Computed values

Crystal	Space group	System	Method	Remark	Result
monoclinic hafnium dioxide	P2₁/c	F–In complex (F_O–In_Hf), charge +1, spin 1/2, on the O site with 3 Hf at a mean 2.08 Å, about C1 symmetry, nucleus: O with 3 Hf at 2.04 to 2.19 Å, 2.77 Å from the atom with the most spin	PBEsol on HSE06 geometries	the sign means little, as η is near 1	nuclear quadrupole coupling constant of ¹⁷O -1.38 MHz
HZO	Pc	La–vacancy complex (La_Hf–Va_O), polar orthorhombic phase, Hf and Zr in alternate (001) planes, charge 0, spin 1/2, on the O site with 2 Hf and 1 Zr at a mean 2.11 Å, about C1 symmetry, nucleus: O with 1 Hf at 2.10 Å, 2 Zr at 2.13 to 2.26 Å and 1 La at 2.49 Å, 5.95 Å from the atom with the most spin	DFT-HSE06	the sign means little, as η is near 1	nuclear quadrupole coupling constant of ¹⁷O -1.40 MHz; η 0.97
monoclinic ZrO2	P21/c	N on O's site next to N on O's site, charge -1, spin 1/2, on the O site with 4 Zr at a mean 2.21 Å and the O site with 4 Zr at a mean 2.21 Å, about Ci symmetry, nucleus: O with 4 Zr at 2.15 to 2.30 Å, 2.79 Å from the atom with the most spin, mean of 2 alike	r2SCAN on HSE06 geometries	this charge is never the stable one; the sign means little, as η is near 1	nuclear quadrupole coupling constant of ¹⁷O 0.67 MHz
theta-aluminium oxide	-	vacancy–H complex (Va_Al–Hᵢ), charge +1, spin 3/2, on the Al site with 4 O at a mean 1.77 Å, about Cs symmetry, nucleus: O with 3 Al at 1.75 to 1.85 Å, 2.65 Å from the atom with the most spin, mean of 2 alike	r2SCAN on HSE06 geometries	-	nuclear quadrupole coupling constant of ¹⁷O 3.39 MHz; net unpaired spin inside the atomic Voronoi polyhedron 0.039 electrons
cubic yttrium(III) oxide	-	Al on the Y site, charge -1, spin 1/2, on the Y site with 6 O at a mean 2.28 Å, about C1 symmetry, nucleus: O with 4 Y at 2.21 to 2.28 Å, 4.14 Å from the atom with the most spin	DD-PBE0 on HSE06 geometries	the sign means little, as η is near 1	nuclear quadrupole coupling constant of ¹⁷O -0.85 MHz
β-Ga2O3	C2/m	S on O's site next to a vacancy of O, charge +1, spin 1/2, on the O site with 3 Ga at a mean 1.91 Å and the O site with 3 Ga at a mean 1.91 Å, about C1 symmetry, nucleus: O with 3 Ga at 1.84 to 1.95 Å, 1.85 Å from the atom with the most spin	r2SCAN on HSE06 geometries	this charge is never the stable one	nuclear quadrupole coupling constant of ¹⁷O 6.47 MHz; net unpaired spin inside the atomic Voronoi polyhedron 0.043 electrons
rutile TiO2	P42/mnm	Ir on Ti's site, charge +2, spin 3/2, about D2h symmetry, nucleus: O with 3 Ti at 1.93 to 2.00 Å, 4.56 Å from the atom with the most spin, mean of 8 alike	DD-PBE0 on HSE06 geometries	the sign means little, as η is near 1	nuclear quadrupole coupling constant of ¹⁷O -1.31 MHz
α-quartz SiO2	P3221	Ge on Si's site next to interstitial Na, charge 0, spin 1/2, about C1 symmetry, nucleus: O with 1 Si at 1.59 Å and 1 Ge at 1.82 Å, 1.82 Å from the atom with the most spin	PBEsol on HSE06 geometries	this charge is never the stable one; the sign means little, as η is near 1	nuclear quadrupole coupling constant of ¹⁷O -4.27 MHz